MnSi2B2O8 (P321) by r²SCAN+U -> mass per unit volume 3.30 g cm⁻³, energy above the convex hull of competing phases 42 meV atom⁻¹
MgGa2GeO6 (P2/c) by r2SCAN meta-GGA -> magnetization M 0.00 μ_B/atom
Co2Rb6O7 (P2_1/c) by a test of r²SCAN's magnetic order (no splitting calculated) -> average altermagnetic spin splitting (HSE06) 0.000 eV
Ni2Fe2O3(SeO3)2 (P321) by r²SCAN+U+rVV10 -> largest local moment 3.85 Bohr magnetons, magnetisation μ_0M 0.00 T, energy of the lowest non-ferromagnetic order relative to the ferromagnetic state -137 meV per magnetic atom